Computed values

PET-MAD-S 1.6 (machine-learned potential) gives ordered Mg<sub>0.2</sub>Cd<sub>0.8</sub>Se in R3m a formation energy of -0.90 eV/atom. GGA-PBEsol gives AuPd<sub>2</sub>In in P4/mmm (remark: without LO-TO splitting) a highest zone-center phonon of 187 cm-1.